Simulation summary

PW91 gives a two-dimensional (2D) nanosheet of BiInSbScTe₆ (remark: doubtful: it includes the strain energy of another functional's geometry) a mixing energy relative to isostructural BiIn₂SbTe₆ and BiSc₂SbTe₆ sheets of 2.954 meV/atom.